DFT results

Q: What does r2SCAN+rVV10 give for Cu2NbSe4 (P-42m)?
A: The partial DOS of Cu 3d states at E_F per eV and Cu atom is 0.49, the partial DOS of Nb 4d states at E_F per eV and Nb atom is 0.14 and the partial DOS of Se 4p states at E_F per eV and Se atom is 0.74.